## ScAlNAs [P3m1]
GGA-PBEsol results
mean electron mass: 0.85 electron masses

## zinc blende ZnS [F-43m], +1.6% isotropic strain within the (001) plane
GGA-PBEsol results
mean electron mass: 0.17 electron masses
measured: unstrained ZnS (zincblende, F-43m): electron mass 0.34 m_e (average mass at zone centre)

## cubic boron arsenide [F-43m]
BLYP results
mean electron mass: 0.32 electron masses

## NaNCO [R3m], at 5 GPa
r²SCAN results
mean electron mass: 0.60 electron masses

## Ag2AlGaTe4 [I-4]
r2SCAN+rVV10 results
mean electron mass: 0.11 electron masses

## B2AsSb [R3m]
RPBE results
mean electron mass: 0.31 electron masses

## aluminum nitride, +1% isotropic strain within the (10-10) plane
PBE+D4 results
mean electron mass: 0.30 electron masses

## LiBaAs [P-6m2], at 1.5 GPa
WC results
mean electron mass: 0.11 electron masses

## SrMg2N2 [P-3m1]
r²SCAN results
remark: doubtful
mean electron mass: 0.23 electron masses

## Cs3Br2Cl [P-3m1]
GGA-PBEsol results
mean electron mass: 0.31 electron masses

## NaNbS2 [P63/mmc]
r²SCAN results
mean electron mass: 0.56 electron masses

## Ba3SrCl8 [Pm-3m]
GGA-PBE results
mean electron mass: 0.38 electron masses

## Al3PSb2 [I-4m2], under +3.38% shear between [001] and [100]
revPBE+D3(BJ) results
mean electron mass: 0.17 electron masses

## Ba2Mg4BiAs3 [Cm]
LDA results
remark: doubtful
mean electron mass: 0.34 electron masses

## gallium phosphide, +0.8% isotropic strain within the (001) plane
GGA-PBEsol results
mean electron mass: 0.31 electron masses
measured: GaP (F-43m): electron mass 0.25 m_e (n-type, cyclotron mass, B along [100], pulsed-field cyclotron resonance)

## indium phosphide
SCAN results
mean electron mass: 0.07 electron masses
measured: electron mass 0.079 m_e (band edge)